Simulation summary

lanthanum copper oxide (LaCuO$_{3}$) (space group Pbcm, no. 57), (010)-oriented surface, 12.6 Å film | vdW-DF-C09 | electron affinity 4.24 eV
Cd3S2Te (space group Imm2), (100) surface, 4.3 Å film | GGA-PBEsol | electron affinity 3.65 eV
InAlBP$_{3}$ (space group P3m1, no. 156), (11-20)-oriented surface, 9.3 Å film | r²SCAN+D4 | electron affinity 4.40 eV
ordered PdTe$_{0.5}$SeS$_{0.5}$ (space group P2$_{1}$, no. 4), (100)-oriented surface, 6.1 Å film | rev-vdW-DF2 | electron affinity 4.21 eV